Simulation summary

K2SnO2 (P-1, #2); r2SCAN+rVV10; energy of the cheapest swap of two unlike atoms 1.36 eV
potassium triniobate (P2_1/m, #11); r²SCAN; formation energy -2.78 eV/atom